First-principles data

Formula & Symmetry & System & Method & Atomic volume [Å^3/atom] \\
\hline
BaMg2N2 & P-3m1 & at 6 GPa & r²SCAN & 15 \\